Simulation summary

Q: What does r²SCAN+rVV10 give for In2S3 (#12)?
A: The formation energy is -0.8 eV/atom.
In experiments on In2S3 (I41/amd), the formation enthalpy is -355.6 kJ/mol (298 K).

Task: estimate the r²SCAN-L result for Mo5NbRh2 (P-4m2).
Answer: density of states within about 0.2 eV of the Fermi level 1.279 states/eV per atom

Task: estimate the DFT-PBEsol result for SrMgAuGa (#160).
Answer: volume 25 Å³/atom

Task: estimate the r²SCAN+rVV10 result for Ga3Al4P6Sb (#160) (remark: doubtful: the gap is so narrow that the bands may be crossed or inverted).
Answer: computed smallest direct gap 0.388 eV

Q: What does DFT-PBEsol give for InGa2S2 (#160)?
A: The lowest optical phonon at the zone centre (negative if imaginary) is 78.53 cm⁻¹.

Q: What does DFT-PBEsol give for IrIn6 (#123) ((001)-plane biaxial strain: -3%)?
A: The lowest optical phonon at the zone centre (negative if imaginary) is 11.92 cm⁻¹.

Q: What does DFT-PBEsol give for In3Ga3As2P4 (#25)?
A: The computed band gap is 0.5 eV.

Task: estimate the DFT-r2SCAN result for Y2PdAg (#123) ((110)-plane biaxial strain: -1%) (remark: without LO-TO splitting).
Answer: highest zone-center phonon frequency 177 cm-1

Task: estimate the DFT-PBEsol result for ordered Zn0.75Hg0.25S (#38).
Answer: formation energy -0.6 eV/atom

Q: What does evGW0@r²SCAN give for Cd4Hg2S3TeSe2 (#8)?
A: The computed band gap is 0.8 eV.

Q: What does DFT-r2SCAN give for BeHgZnS3 (#44) ((100)-plane biaxial strain: +0.75%)?
A: The volume is 20 Å³/atom.

Q: What does r²SCAN+D3(BJ)-ATM+SOC give for Hf3TiCN3 (#123)?
A: The density of states within about 0.2 eV of the Fermi level is 0.301 states/eV per atom.

Task: estimate the DFT-r2SCAN result for ordered Si1.5Sn0.5C (#8).
Answer: density of states within about 0.4 eV of the Fermi level 0.074 states/eV per atom

Q: What does SCAN+rVV10 give for RaSrSeTe (#160)?
A: The mean electron effective mass is 0.39 m_e.

Q: What does HISS give for NbSn3S8 (P-3m1) (at 1 GPa)?
A: The density of states within about 0.4 eV of the Fermi level is 0.249 states/eV per atom.

Task: estimate the MN12-SX result for 2H-WS2 (+6.75% shear, axes [0001] and [1-100]).
Answer: computed band gap 1.6 eV
As measured, unstrained WS2 (2H, P63/mmc) has a band gap of 1.35 eV (single crystal, 300 K, indirect, optical absorption).